Calculated properties

Task: estimate the HSE06 (relaxed in HSE06) result for interstitial H in amorphous Ga-Zn-O with an Ga/Zn atomic ratio of 1/1 (162-atom supercell, sample 5) (remark: a learned potential made the glass; not checked against measurements; the RPA puts such levels lower in energy).
Answer: transition level below conduction band (+1/-1, between each charge's most stable site, counting only the hydride at -1) -0.23 eV and transition level below conduction band (+1/-1, between each charge's most stable site) -0.06 eV

Task: estimate the scalar-relativistic Hartree-Fock result for an isolated pair of neutral Co and Y atoms (lowest electronic state found, relative to the separate atoms) (remark: not checked against measurements).
Answer: interaction energy (2 Å apart) 3.234 eV

Q: What does DFT-r2SCAN give for P substituting for Co at the coincidence interface of Si-terminated CoSi2(111) with Ta-terminated WC-type TaN(0001) (interfacial solute density of one atom per 0.86 nm², 7:12 surface cells in coincidence at 10.9°, TaN side strained by -2.2% and -2.2%) (remark: this method missed its lab check; an idealized interface, with no sites tried inside the TaN; the conductor would break within itself first)?
A: The Rice-Wang change in the work of separation per solute atom (negative if embrittling) (solute on the TaN fracture surface) is -2.38 eV and the change in the work of separation per area (solute on the TaN fracture surface) is -0.45 J/m².

Task: estimate the r2SCAN on r2SCAN+rVV10 geometries result for an N atom (bonded to 3 Ir of the surface) of adsorbed atomic N on Ir(111), with a quarter layer of O in fcc hollows (2×2) (coverage 0.98 per nm²).
Answer: Bader charge of N (ground state) -0.66 e, Bader charge of N (with the core hole, counting its charge) -0.79 e and adsorbate's gain of Bader electrons with the core hole (which overstates the charge transfer) 1.13